Calculated properties

We ran DFT (r2SCAN) on the 10 O atoms (those within 4 Å of the defect) at an O vacancy (charge 0; the missing O was bonded to 1 In, 1 Ga and 1 Zn; nearest metals Zn at 1.7 Å, In at 1.7 Å, Ga at 2.8 Å, In at 3.1 Å and Ga at 3.3 Å) in low-density amorphous InGaZnO₄ (5.24 g/cm³) (remark: not checked against measurements; a learned potential made the glass) and found that its initial-state contribution to the mean oxygen 1s binding-energy shift from the same atoms in the absence of the defect is -0.03 eV.
When the 13 O atoms (those within 4 Å of the defect) at an O vacancy (charge 0; the missing O was bonded to 3 In; nearest metals In at 1.8 Å, In at 1.8 Å, In at 3.0 Å, In at 3.2 Å and In at 3.5 Å) in amorphous In-Ga-Zn oxide (In:Ga:Zn = 10:1:1) is calculated with DFT (r2SCAN) (remark: not checked against measurements; a learned potential made the glass), the initial-state contribution to the mean oxygen 1s binding-energy shift from the same atoms in the absence of the defect is -0.07 eV.
When the 12 O atoms (those within 4 Å of the defect) at an O vacancy (charge 0; the missing O was bonded to 3 In; nearest metals In at 1.3 Å, In at 1.9 Å, In at 2.6 Å, In at 3.6 Å and Zn at 3.8 Å) in amorphous In-Ga-Zn-O (In:Ga:Zn = 3:1:2) is calculated with DFT (r2SCAN) (remark: not checked against measurements; a learned potential made the glass), the initial-state contribution to the mean oxygen 1s binding-energy shift from the same atoms in the absence of the defect is 0.06 eV.
When the 13 O atoms (those within 4 Å of the defect) at an O vacancy holding one H (charge +1; as H on metal; the missing O was bonded to 1 Ga and 3 Zn; nearest metals Zn at 1.7 Å, Zn at 1.8 Å, Zn at 2.6 Å, Ga at 3.2 Å and Ga at 3.2 Å) in non-crystalline Ga-Zn oxide of metal composition Ga:Zn = 1:1 is calculated with DFT (r2SCAN) (remark: not checked against measurements; a learned potential made the glass; includes a lasting rearrangement of the glass; without the cell's charged background, about 0.2 eV higher per unit of positive charge), the initial-state contribution to the mean oxygen 1s binding-energy shift from the same atoms in the absence of the defect is 0.34 eV.
When the 13 non-hydroxyl O atoms (those within 4 Å of the defect) at interstitial H (charge -1; as a hydroxyl; nearest metals Ga at 2.5 Å, Zn at 2.5 Å, Ga at 2.6 Å, In at 3.0 Å and Zn at 3.4 Å) in amorphous In-Ga-Zn-O (In:Ga:Zn = 1:3:2) is calculated with DFT (r2SCAN) (remark: not checked against measurements; a learned potential made the glass; metals trap two of the electrons, and in HSE06 such forms are almost never as stable as charge +1; without the cell's charged background, about 0.2 eV higher per unit of positive charge), the initial-state contribution to the mean oxygen 1s binding-energy shift from the same atoms in the absence of the defect is -0.15 eV.
When the 19 non-hydroxyl O atoms (those within 4 Å of the defect) at an O vacancy holding two H (charge +2; as one H on metal and a hydroxyl; the missing O was bonded to 2 In, 1 Ga and 1 Zn; nearest metals In at 1.6 Å, Ga at 2.4 Å, In at 2.5 Å, Zn at 2.8 Å and In at 3.7 Å) in amorphous In-Ga-Zn oxide (In:Ga:Zn = 4:1:1) is calculated with DFT (r2SCAN) (remark: not checked against measurements; a learned potential made the glass; without the cell's charged background, about 0.2 eV higher per unit of positive charge), the initial-state contribution to the mean oxygen 1s binding-energy shift from the same atoms in the absence of the defect is 0.11 eV.
We ran DFT (r2SCAN) on the 12 O atoms (those within 4 Å of the defect) at an O vacancy (charge 0; the missing O was bonded to 2 In and 2 Ga; nearest metals Ga at 1.5 Å, Ga at 1.9 Å, In at 2.4 Å, In at 2.5 Å and Zn at 3.5 Å) in amorphous In-Ga-Zn oxide (In:Ga:Zn = 4:2:3) (remark: not checked against measurements; a learned potential made the glass; it may ionize in a larger cell) and found that its initial-state contribution to the mean oxygen 1s binding-energy shift from the same atoms in the absence of the defect is 0.04 eV.
When the 17 O atoms (those within 4 Å of the defect) at an O vacancy holding two H (charge 0; as two H on metals; the missing O was bonded to 3 In; nearest metals In at 2.1 Å, In at 2.1 Å, In at 2.1 Å, Ga at 3.2 Å and Zn at 3.7 Å) in amorphous In-Ga-Zn-O (In:Ga:Zn = 1:2:1) is calculated with DFT (r2SCAN) (remark: not checked against measurements; a learned potential made the glass), the initial-state contribution to the mean oxygen 1s binding-energy shift from the same atoms in the absence of the defect is 0.07 eV.
When the model's 33 O atoms bonded to three Hf in the amorphous HfO2 in a stack of HfO₂/nitrided SiO₂ bilayer on a (001)-oriented silicon substrate is calculated with PBEsol on HSE06 geometries (remark: atoms' shifts narrowly missed their lab check; one small model of the interface; includes this model's interface dipole), the mean ΔEB(O 1s) (initial state, relative to mean EB inside amorphous SiO₂ on the channel top surface) is -0.06 eV, the lowest initial-state O 1s XPS shift from the average binding energy inside the amorphous SiO₂ on the top side of the channel is -0.62 eV and the highest O 1s binding energy shift neglecting final-state effects, measured from the average line inside the amorphous SiO₂ atop the channel is 0.51 eV.
We ran PBEsol on r2SCAN geometries on the model's 48 O atoms bonded to four Hf in the monoclinic HfO2(010) in a stack of monoclinic HfO2(010) between Mo(110) electrodes (remark: atoms' shifts narrowly missed their lab check; one small model of the interface; the shift's zero is unsure by a few tenths of an eV) and found that its site-averaged O 1s core-level binding-energy shift (initial-state approximation, referenced to the mean for monoclinic HfO₂(010) sites 3 to 5.5 Å from the metal) is 0.21 eV, its minimum initial-state (IS) core-level shift ΔEIS of O 1s, with the mean binding energy 3 to 5.5 Å away from the metal in monoclinic HfO₂(010) taken as zero is -0.15 eV and its highest O 1s binding-energy shift in the initial-state approximation, referenced to the average 3–5.5 Å from the metal in monoclinic HfO₂(010) is 0.61 eV.
We ran DFT (r2SCAN) on the 12 O atoms (those within 4 Å of the defect) at an O vacancy holding one H (charge +1; as H on metal; the missing O was bonded to 3 Ga; nearest metals Ga at 1.8 Å, Ga at 1.8 Å, Ga at 2.6 Å, Ga at 3.1 Å and Ga at 3.4 Å) in a-Ga₂O₃ (remark: not checked against measurements; a learned potential made the glass; without the cell's charged background, about 0.2 eV higher per unit of positive charge) and found that its initial-state contribution to the mean oxygen 1s binding-energy shift from the same atoms in the absence of the defect is 0.20 eV.
We ran DFT (r2SCAN) on the 21 O atoms (those within 4 Å of the defect) at an O vacancy holding one H (charge +1; as H on metal; the missing O was bonded to 1 In and 3 Zn; nearest metals Zn at 2.0 Å, Zn at 2.1 Å, Zn at 2.4 Å, In at 2.5 Å and In at 3.0 Å) in amorphous In-Ga-Zn oxide (In:Ga:Zn = 3:1:1) (remark: not checked against measurements; a learned potential made the glass; without the cell's charged background, about 0.2 eV higher per unit of positive charge) and found that its initial-state contribution to the mean oxygen 1s binding-energy shift from the same atoms in the absence of the defect is 0.17 eV.
We ran DFT (r2SCAN) on the 11 non-hydroxyl O atoms (those within 4 Å of the defect) at interstitial H (charge +1; as a hydroxyl; nearest metals In at 2.5 Å, In at 2.6 Å, In at 2.7 Å, In at 2.7 Å and In at 3.0 Å) in amorphous In-Ga-Zn-O (In:Ga:Zn = 5:1:3) (remark: not checked against measurements; a learned potential made the glass; without the cell's charged background, about 0.2 eV higher per unit of positive charge) and found that its initial-state contribution to the mean oxygen 1s binding-energy shift from the same atoms in the absence of the defect is 0.16 eV.
We ran DFT (r2SCAN) on the 14 non-hydroxyl O atoms (those within 4 Å of the defect) at interstitial H (charge +1; as a hydroxyl; nearest metals Ga at 2.3 Å, Ga at 2.4 Å, Ga at 2.5 Å, In at 3.1 Å and In at 3.2 Å) in non-crystalline In-Ga oxide of metal composition In:Ga = 1:5 (remark: not checked against measurements; a learned potential made the glass; without the cell's charged background, about 0.2 eV higher per unit of positive charge) and found that its initial-state contribution to the mean oxygen 1s binding-energy shift from the same atoms in the absence of the defect is 0.16 eV.
When the 108 O atoms in non-crystalline In-Ga oxide of metal composition In:Ga = 1:1 (defect-free, quenched sample 1) is calculated with DFT (r2SCAN) (remark: not checked against measurements; a learned potential made the glass), the O 1s XPS binding energy shift from the all-O average (initial-state approximation, mean of the 29 sites bonded to 1 In and 2 Ga) is -0.01 eV and the O 1s XPS binding energy shift from the all-O average (initial-state approximation, mean of the 3 sites bonded to 1 In and 3 Ga) is -0.10 eV.
We ran DFT (r2SCAN) on the 14 O atoms (those within 4 Å of the defect) at an O vacancy holding one H (charge +1; as H on metal; the missing O was bonded to 3 Ga; nearest metals Ga at 1.8 Å, Ga at 2.0 Å, Ga at 2.3 Å, Zn at 3.2 Å and Ga at 3.3 Å) in non-crystalline Ga-Zn oxide of metal composition Ga:Zn = 2:1 (remark: not checked against measurements; a learned potential made the glass; without the cell's charged background, about 0.2 eV higher per unit of positive charge) and found that its initial-state contribution to the mean oxygen 1s binding-energy shift from the same atoms in the absence of the defect is 0.22 eV.
When the model's 10 O atoms bonded to one Si and one Ti in the amorphous SiO2 in a stack of amorphous SiO₂ film with TiN(001) top and bottom electrodes and 1.7 × 10¹⁴ cm⁻² of extra oxygen is calculated with PBEsol on r2SCAN geometries (remark: atoms' shifts narrowly missed their lab check; one small model of the interface; the shift's zero is unsure by a few tenths of an eV), the O 1s ΔBE (initial state, mean) vs. the a-SiO₂ average at 3–5.5 Å from the metal is -0.71 eV, the lowest O 1s binding energy shift in the initial-state approximation, relative to the average binding energy in amorphous SiO₂ at 3–5.5 Å from the metal is -0.88 eV and the upper end of the range of initial-state O 1s XPS shifts relative to the mean line 3 to 5.5 Å away from the metal in amorphous SiO₂ is -0.47 eV.
When the model's 3 O atoms bonded to two Ru and one Si in the amorphous SiO2 in a stack of Ru(0001)/a-SiO₂/Ru(0001) stack with 1.1 extra O atoms per nm² is calculated with PBEsol on r2SCAN geometries (remark: atoms' shifts narrowly missed their lab check; one small model of the interface; the shift's zero is unsure by a few tenths of an eV), the O 1s ΔBE (initial state, mean) vs. the a-SiO₂ average at 3–5.5 Å from the metal is 0.31 eV, the lowest O 1s binding energy shift in the initial-state approximation, relative to the average binding energy in amorphous SiO₂ at 3–5.5 Å from the metal is 0.25 eV and the upper end of the range of initial-state O 1s XPS shifts relative to the mean line 3 to 5.5 Å away from the metal in amorphous SiO₂ is 0.39 eV.
We ran DFT (r2SCAN) on the 9 non-hydroxyl O atoms (those within 4 Å of the defect) at interstitial H (charge -1; as a hydroxyl; nearest metals Zn at 2.6 Å, In at 2.7 Å, In at 2.7 Å, In at 2.8 Å and Zn at 3.0 Å) in amorphous In-Ga-Zn-O (In:Ga:Zn = 2:1:2) (remark: not checked against measurements; a learned potential made the glass; metals trap two of the electrons, and in HSE06 such forms are almost never as stable as charge +1; includes a lasting rearrangement of the glass; without the cell's charged background, about 0.2 eV higher per unit of positive charge) and found that its initial-state contribution to the mean oxygen 1s binding-energy shift from the same atoms in the absence of the defect is -0.10 eV.
When the 21 O atoms (those within 4 Å of the defect) at an O vacancy holding one H (charge -1; as H on metal; the missing O was bonded to 1 In, 1 Ga and 1 Zn; nearest metals In at 2.2 Å, In at 2.6 Å, Ga at 3.3 Å, Zn at 3.6 Å and Ga at 3.8 Å) in amorphous In-Ga-Zn oxide (In:Ga:Zn = 2:1:1) is calculated with DFT (r2SCAN) (remark: not checked against measurements; a learned potential made the glass; it may ionize in a larger cell; metals trap two of the electrons, and in HSE06 such forms are almost never as stable as charge +1; includes a lasting rearrangement of the glass; without the cell's charged background, about 0.2 eV higher per unit of positive charge), the initial-state contribution to the mean oxygen 1s binding-energy shift from the same atoms in the absence of the defect is -0.07 eV.
We ran DFT (r2SCAN) on the 11 non-hydroxyl O atoms (those within 4 Å of the defect) at interstitial H (charge -1; as a hydroxyl; nearest metals In at 2.6 Å, In at 2.7 Å, In at 2.7 Å, In at 2.8 Å and In at 2.9 Å) in a-In₂O₃ (remark: not checked against measurements; a learned potential made the glass; it may ionize in a larger cell; metals trap two of the electrons, and in HSE06 such forms are almost never as stable as charge +1; without the cell's charged background, about 0.2 eV higher per unit of positive charge) and found that its initial-state contribution to the mean oxygen 1s binding-energy shift from the same atoms in the absence of the defect is -0.01 eV.
When the 10 non-hydroxyl O atoms (those within 4 Å of the defect) at interstitial H (charge -1; as a hydroxyl; nearest metals In at 2.6 Å, Ga at 2.8 Å, Ga at 2.8 Å, In at 2.9 Å and Ga at 3.0 Å) in non-crystalline In-Ga oxide of metal composition In:Ga = 3:1 is calculated with DFT (r2SCAN) (remark: not checked against measurements; a learned potential made the glass; it may ionize in a larger cell; metals trap two of the electrons, and in HSE06 such forms are almost never as stable as charge +1; without the cell's charged background, about 0.2 eV higher per unit of positive charge), the initial-state contribution to the mean oxygen 1s binding-energy shift from the same atoms in the absence of the defect is -0.13 eV.